Calculated properties

Crystal & Case & Functional & Distance from the Mo atom to its nearest neighbour, S (charge +2) [Å] & Displacement of the Mo atom from the lattice site (charge +2) [Å] & Distance from the Mo atom to its nearest neighbour, S (charge +1) [Å] & Displacement of the Mo atom from the lattice site (charge +1) [Å] & Distance from the Mo atom to its nearest neighbour, S (charge 0) [Å] & Displacement of the Mo atom from the lattice site (charge 0) [Å] \\
\hline
hexagonal CdS & Mo at the Cd position & DD-RSH-CAM & 2.30 & 0.02 & 2.38 & 0.14 & 2.44 & 0.03 \\